Computed values

Q: What does DFT (r2SCAN) give for Pd2Si/β-Ga2O3 (100)?
A: The interface energy is 1.85 J/m².

Task: estimate the r²SCAN with HSE06 band edges result for IrSn2/InAlP2 (110) (remark: this method failed its lab check).
Answer: electron barrier 1.20 eV and hole barrier 1.04 eV

Task: estimate the r²SCAN+rVV10 result for I41/amd Sn(110) on F-43m ScNiBi(110).
Answer: shortest distance across 2.53 Å and interface dipole 0.49 eV

Task: estimate the r²SCAN+rVV10 result for the TaS2–monolayer TiS3 interface.
Answer: unrelaxed work of separation 0.304 J/m², spacing 3.284 Å, work function of the contact 6.095 eV and change of vacuum level on adding the sheet -0.467 eV